Simulation summary

crystal	space group	case	theory	energy of substitution [eV]
Mg2Sr2SiGe	P4mm	Pb_Mg, 1 in 8	GGA-PBEsol	1.08